Calculated properties

Formula; Symmetry; Case; Method; Result
Tl2BaCr2O8; R-3m; -; DFT (r2SCAN); net spin moment 0.00 μ_B/atom
monoclinic Cu2MgGeO4; C2/c, no. 15; -; hybrid DFT (HSE06); computed lowest direct bandgap 2.70 eV
cubic MgPd2Tl; Fm-3m, no. 225; (110) surface plane; r²SCAN+rVV10; E_vac − E_F 4.32 eV
F (CN = 3) in HfO2 (t = 2 nm) on a SiO2 IL (t_IL = 1.1 nm, dipole = +0.2 V); -; -; DFT (PBEsol); equivalent oxide thickness (EOT) 1.55 nm